{"compound": "TiN(100) slab, bare before N was replaced by 3 Cl at 2.8 per nm²", "system": "recoil ejection of Ti from the surface, kick along the outward normal to the Ti atom, which has 1 Ti-N and 4 Ti-Cl bonds to the surface and lies 0.48 Å below the highest atom, 0.71 nm² cell at 0 K", "method": "DFT (r2SCAN)", "titanium–nitrogen bond length to the surface before the kick [Å]": 1.98, "mean length of its Ti-Cl bonds to the surface before the kick [Å]": 2.38, "q(Ti) of the kicked atom (Bader partitioning, before recoil) [e]": 1.74, "mean Bader charge ⟨q_Cl⟩ of its bonding partners before the recoil [e]": -0.65, "mean Bader charge ⟨q_N⟩ of its bonding partners before the recoil [e]": -1.85}